Sn₃TaSe₈ (P3m1, #156) | r2SCAN+rVV10 | ΔH_f: -0.5 eV per atom
Ag5Pd3 (Amm2), on the lattice of Ag5Cu3 | DFT-r2SCAN | avg. NN distance r_NN: 2.716 angstrom | avg. 1NN shell distance (Pd site): 2.760 angstrom
BiSrO₃ (P2₁/c, #14), +0.75% shear strain between [100] and [010] | PET-OMat-S (machine-learned potential) | ΔE vs. the undeformed cell: 0.167 meV atom⁻¹ | shear stress τ: 0.435 GPa
CrTa₂Ba₃O₉ (P-3m1, #164) | MN12-SX | calculated energy band gap: 0.0 eV
AlGa₃NAs₃ (P3m1, #156) | DFT-PBEsol | calculated energy band gap: 0.0 eV
Fe3Mn2Pt4Ni3 (P2/m) | DFT-PBEsol (remark: doubtful) | cell parameter a: 5.202 angstrom | unit-cell parameter b: 3.725 angstrom | lattice constant c: 8.246 angstrom | theoretical density: 13.49 g cm⁻³ | avg. NN distance r_NN: 2.552 angstrom | ∠(a, c) of the conventional cell: 108.1 °
Ru3Ir (P3m1), -3.6% biaxial strain in the (0001) plane | DFT-PBEsol | mean atomic volume: 13 Å^3/atom
Y₂Si₂S₇ (C2/m, #12) | DFT (LDA) | mean atomic volume: 23 Å^3/atom
NiMnS₂O₈ (P-3m1, #164) | DFT-PBEsol (remark: without LO-TO splitting) | highest-frequency Γ mode without LO–TO splitting: 1206 cm^-1
Co₆USc₃Ge₂ (P3m1, #156) | DFT-r2SCAN | mean atomic volume: 14 Å^3/atom
AlAg₆Co (P4/mmm, #123), +0.75% biaxial strain in the (001) plane | DFT-PBEsol | ε_⊥ (normal to the (001) plane): -1.061 %
wurtzite lithium bromide | DFT (LDA) | calculated energy band gap: 4.8 eV; vs experimental value: LiBr (NaCl structure, Fm-3m): band gap = 7.6 eV